Computed values

| crystal | space group | system | theory | calculated smallest direct gap [eV] |
|---|---|---|---|---|
| HfZr2GeO8 | P-42m | - | HSE06 | 5.613 |
| PbCd3SeTe3 | Pmm2 | - | r²SCAN+rVV10 | 1.879 |
| ZnIn2Te2Se2 | C2 | - | PBEsol | 0.608 |
| Al2ZrO5 | Cmcm | (001) plane strained biaxially by -0.5% | evGW0@r²SCAN | 7.522 |